Computed values

compound; symmetry; theory; result; measured
tetragonal TlSe; I4/mcm; r2SCAN+rVV10; "bulk over shear modulus 2.01; longitudinal sound speed 2.48 km/s; transverse sound speed 1.36 km/s; mean sound speed 1.51 km/s; Debye temperature 148 K; minimum lattice thermal conductivity 0.31 W/(m K)"; Debye temperature = 180 K (tetragonal)
LaZrNi₂P₂; P3̄m1, No. 164; r²SCAN; formation energy -1.24 eV/atom; -
V3WCr4; P4/mmm; r²SCAN; "states at the Fermi level per eV per atom of its element (V 3d) 0.74; states at the Fermi level per eV per atom of its element (W 5d) 0.20; states at the Fermi level per eV per atom of its element (Cr 3d) 0.66"; -
MgV₄O₈; C2, No. 5; r2SCAN+U; mean electron effective mass 5.20 m_e; -